Calculated properties

We ran r2SCAN+rVV10 on a surface Zn atom (bonded to 4 O; 1.3 Å below the adsorbate-free surface's top heavy atom) beside intact adsorbed iPrOH on hydroxylated wurtzite ZnO(0001), with 5.6 bridging OH per nm² (coverage 0.92 per nm²) (remark: the slab has an unscreened polarization field; at best metastable, as a reacted form is lower; a bond of the surface opens) and found that its shortest Zn-O bond distance is 1.97 Å and its longest Zn–O bond is 2.05 Å.
We ran DFT-PBEsol on Mg on Ag's site at the 1/2⟨110⟩ edge dislocation in Ag (Fm-3m) (Burgers vector 1/2⟨110⟩, line along ⟨112⟩, glide plane (111), one defect per 9.9 Å of line) and found that its shortest interatomic distance to Mg at the core is 2.78 Å, its Löwdin atomic charge of Mg at the dislocation core is 0.93 e, its distance from the dislocation core center to the most stable site is 4.8 Å and its Voronoi excess volume of its most favourable core site before segregation is 5.6 %.
When one H sitting in an O vacancy of amorphous In-W oxide having In:W = 14:1 is calculated with HISS (remark: a learned potential made the glass; not checked against measurements; leaves out levels buried in the valence band; some of its traps are shallow in r2SCAN, and may ionise in a larger cell), the site-to-site standard deviation of the filled Kohn-Sham defect level, q = -1 is 0.46 eV.
We ran DD-PBE0 on HSE06 geometries on Ru substituting for Ga (Ru(Ga)) in gallium mononitride (charge +2, spin 1/2, about Cs symmetry) and found that its total net spin on gallium atoms is 0.07 electrons, its total net spin on nitrogen atoms is 0.30 electrons and its total net spin on ruthenium atoms is 0.63 electrons.
We ran LAK on r2SCAN geometries on an In atom (bonded to 6 O at 2.11 to 2.63 Å) in amorphous In-Zn mixed oxide with a molar In-to-Zn ratio of 1:2 (defect-free, quenched sample 3) (remark: such values missed their lab check, which had only other elements; a learned potential made the glass) and found that its ¹¹⁵In nuclear quadrupole coupling constant (C_Q) is 213 MHz.
We ran LAK on r2SCAN geometries on an O atom (bonded to 3 Ga at 1.83 to 2.02 Å) in amorphous Ga-Zn mixed oxide with a molar Ga-to-Zn ratio of 5:1 (defect-free, quenched sample 5) (remark: such values missed their lab check; a learned potential made the glass) and found that its oxygen-17 quadrupolar coupling C_Q is 5.38 MHz.
When the reaction Al* + 3 F* + 2 Hacac(g) → Al vacancy + AlF(acac)2(g) + 2 HF(g) at a top Al atom (originally bonded to 6 F) on alpha-AlF3 (01-12), 6-fold coordinated site (1.92 nm² cell) is calculated with r2SCAN+rVV10 (remark: this method missed its lab check on which materials etch), the energy change of the overall reaction per etched atom is 4.65 eV.
We ran ωB97M-V//ωB97X-D3(BJ) on the gas-phase dissociation Mg(OH)(acac)⁺ → Mg(acac)⁺ + OH (acac: acetylacetonato) (remark: not checked against measurements) and found that its D(0 K) is 2.28 eV.